Q: What does DFT-r2SCAN give for monoclinic AgScSi2O6 (space group C2/c)?
A: The E_f is -2.8 eV atom⁻¹.

Task: estimate the r2SCAN+rVV10 result for trigonal GaGeAs (space group P3m1).
Answer: E_f -0.3 eV atom⁻¹